1. molybdenum triiodide (R-3, #148): r2SCAN+U+rVV10 energy of formation -0.49 eV per atom [experiment: MoI3 (phase not stated): formation enthalpy = -113 kJ/mol]